DFT results

* 2H-AlN, Li_Al–Zn_Al pair, charge 0, spin 3/2, about Cs symmetry, nucleus: N with 3 Al at 1.86 to 1.87 Å and 1 Li at 2.02 Å, 3.29 Å from the atom with the most spin: PBEsol on HSE06 geometries a_iso(¹⁴N) 3.81 MHz, ¹⁴N dipolar HFCC A_dip (A∥ = A_iso + 2A_dip) 2.81 MHz, ¹⁴N nuclear quadrupole coupling constant 1.02 MHz, ∫(ρ↑ − ρ↓) dV over the atom's Voronoi cell 0.241 electrons